Computed values

Calculations on a Ga atom (neighbours O at 1.84, 1.87 and 1.89 Å; nearest metal Zn at 2.57 Å; 2.09 Å from the defect) with the most spin in its sphere at an O vacancy (charge +1; the missing O was bonded to 2 Ga and 1 Zn; nearest metals Zn at 1.4 Å, Ga at 2.1 Å, Ga at 2.5 Å, Ga at 2.7 Å and Ga at 3.3 Å) in amorphous ternary oxide containing gallium and zinc in a mole ratio of 1 to 2 with r²SCAN (remark: a learned potential made the glass; this form is never the stable one in HSE06) yield a local s spin magnetization inside the PAW sphere of 0.095 electrons, a spin-up minus spin-down p occupancy of the atom's PAW sphere of 0.118 electrons and a d-orbital spin population in the atom's PAW sphere of 0.006 electrons.